DFT results

Compound & Space group & System & Functional & ²⁷Al quadrupolar coupling constant [MHz] & Voronoi atomic spin population ρ [electrons] \\
\hline
alpha-Al2O3 & R-3c & Cr on Al's site, charge -2, spin 5/2, about C3 symmetry, nucleus: Al with 6 O at 1.78 to 2.02 Å, 3.01 Å from the atom with the most spin, mean of 3 alike & r2SCAN on HSE06 geometries & -5.84 & 0.009 \\